DFT results

gaseous Ti(OEt)3, name: triethoxotitanium; PBE0-D3(BJ)//ωB97X-D3(BJ) (remark: not checked against measurements); vertical IE: 6.73 eV; adiabatic ionization energy: 6.45 eV; adiabatic electron affinity: -0.05 eV; vertical detachment energy of the anion: 0.06 eV